compound  space group  case  method  remark  result
reaction Hf(MeCp)2(NH2)* + H* → Hf(MeCp)(NH2)* + MeCpH* on Hf/N-terminated HfN(100)  -  MeCpH: 1-methylcyclopentadiene  optB88-vdW//rev-vdW-DF2  this method puts whole depositions too far uphill  ΔE<sub>rxn</sub> (species adsorbed separately) 0.07 eV
orthorhombic Si<sub>2</sub>N<sub>2</sub>O  Cmc2<sub>1</sub>  vacancy-assisted diffusion of substitutional C on N sites, path: the lowest for long-range travel along one line, charge 0  r2SCAN meta-GGA  not checked against measurements  migration energy ΔE<sub>m</sub> 5.26 eV